{"formula": "ScFe6Ga6", "sg": "C2/m", "case": "Si substituting for Ga (site 2 of 3), site fraction 1/12", "xc": "PET-OMat-S (machine-learned potential)", "substitution energy [eV]": -0.20}
{"formula": "beta-MoSi2", "sg": "P6222", "case": "Pb substituting for Si, 1 in 18", "xc": "LDA", "remark": "doubtful: it includes the strain energy of another functional's geometry", "substitution energy [eV]": 3.53}